DFT results

## rhombohedral ordered Sc₀.₈Al₀.₂N [R-3m]
PET-OMAD-S (machine-learned potential) results
ΔH_f: -1.92 eV/atom

## trigonal PtHgIn intermetallic [P3m1]
LDA results
calculated E_gap: 0.00 eV